1. SrNiAuGa₂ (P4/nmm): r2SCAN meta-GGA universal anisotropic index 0.54
2. PbOs₂O₂Cl₆ (Immm), 189Os Mössbauer spectrum: r2SCAN+rVV10 osmium nuclear quadrupole coupling e²Qq -20.11 mm/s, V_zz(Os) -28.2 ×10²¹ V/m², quadrupole asymmetry parameter for osmium 0.12